Calculated properties

1. La6BiSb3Te2 (P-1): DFT-LDA average DOS within approximately ±0.4 eV of the Fermi level 0.352 states/eV per atom
2. γ-Ti3O5, germanium atom occupying an oxygen lattice site (site 1 of 3), on 1 of 20 sublattice sites: MVS (remark: doubtful: the average over energy may be far from the value at the Fermi level itself, and can even change the other way) average DOS within approximately ±0.4 eV of the Fermi level 0.622 states/eV per atom
3. W2TiSi2C5 (R3m), N substituting for C (site 3 of 5), 1 in 20: r2SCAN meta-GGA average DOS within approximately ±0.4 eV of the Fermi level 0.384 states/eV per atom
4. orthorhombic SrMg4Ga2 (Cmmm): r2SCAN-L average DOS within approximately ±0.4 eV of the Fermi level 0.406 states/eV per atom
5. Y8GeTe3Se3 (R-3m), I substituting for Te, 1 in 6: DFT-LDA average DOS within approximately ±0.4 eV of the Fermi level 0.474 states/eV per atom
6. hexagonal SrCaPt6Ga4 (P6/mmm): r2SCAN+SOC (remark: doubtful) average DOS within approximately ±0.4 eV of the Fermi level 0.246 states/eV per atom
7. L12-ordered Fe3Pt: r2SCAN meta-GGA average DOS within approximately ±0.4 eV of the Fermi level 0.850 states/eV per atom, near-E_F spin polarization -75.66 %, maximum site-projected spin moment 3.092 μB; vs experiment: ordered moment 2.7 μB (ordered fcc, for Fe)
8. Nb3B4 (C2/m), Ag substituting for Nb (12-fold site), 1 in 15: DFT (PBEsol) average DOS within approximately ±0.4 eV of the Fermi level 0.244 states/eV per atom
9. rhombohedral Ag2Cu7 (R-3): SOGGA11 average DOS within approximately ±0.4 eV of the Fermi level 0.306 states/eV per atom
10. Sn3Te2S2 (P-1), Sb substituting for Te, 1 in 10: DFT (PBEsol) average DOS within approximately ±0.4 eV of the Fermi level 0.359 states/eV per atom
11. Ir4Ru (I4/m): r2SCAN meta-GGA average DOS within approximately ±0.4 eV of the Fermi level 0.882 states/eV per atom
12. rhombohedral Nb2VN3 (R32), neutral niobium-on-vanadium antisite, 24-site supercell: DFT (PBEsol) average DOS within approximately ±0.4 eV of the Fermi level 0.176 states/eV per atom